| Formula | Symmetry | Case | Theory | Remark | First plasmon energy Ep (best-conducting or mean polarisation) [eV] |
|---|---|---|---|---|---|
| SrPd2Cd2 | I4/mmm | wavelength: 633, thickness: 10 | r²SCAN, for the best-conducting or the mean polarisation | - | 6.33 |
| Y4NiZn3 | Im-3m | - | r²SCAN, for the best-conducting or the mean polarisation | - | 12.98 |
| Ba2SrHg2 | I4/mmm | - | r²SCAN+rVV10, for the best-conducting or the mean polarisation | above a zero of ε1 at 4.01 eV that is too damped to count | 6.52 |
| MoReO6 | Fm-3m | - | r²SCAN, for the best-conducting or the mean polarisation | - | 1.78 |
| SrPtCd | P-62m | wavelength: 633, thickness: 10 | r²SCAN, for the best-conducting or the mean polarisation | - | 11.03 |
| Li2MgGe3 | I41/amd | - | r²SCAN, for the best-conducting or the mean polarisation | - | 15.38 |
| Pt3Pb2Te2 | P-3m1 | - | r²SCAN+rVV10, for the best-conducting or the mean polarisation | - | 15.60 |
| Li5Cu2Ge2 | P-3m1 | - | r²SCAN+rVV10, for the best-conducting or the mean polarisation | - | 2.46 |
| SrGa8 | I4/mmm | wavelength: 800, thickness: 10 | PBEsol, for the best-conducting or the mean polarisation | - | 13.19 |
| PtTlBi | F-43m | wavelength: 633, thickness: 10 | PBEsol, for the best-conducting or the mean polarisation | - | 11.03 |
| Y5Ru2Ge | I4/mcm | wavelength: 633, thickness: 10 | PBEsol, for the best-conducting or the mean polarisation | above a zero of ε1 at 0.64 eV that is too damped to count | 12.53 |
| HfRh2Cd | Fm-3m | wavelength: 633, thickness: 10 | PBEsol, for the best-conducting or the mean polarisation | above a zero of ε1 at 0.53 eV that is too damped to count | 13.85 |
| SrInN | P4/nmm | - | r²SCAN+rVV10, for the best-conducting or the mean polarisation | above a zero of ε1 at 2.21 eV that is too damped to count | 10.77 |
| AcBiTe | I4/mmm | - | r²SCAN, for the best-conducting or the mean polarisation | - | 12.93 |
| HfAs2 | Pnma | - | r²SCAN+rVV10, for the best-conducting or the mean polarisation | - | 19.90 |
| BaRu2Sb2 | I4/mmm | - | r²SCAN, for the best-conducting or the mean polarisation | above a zero of ε1 at 0.91 eV that is too damped to count | 9.66 |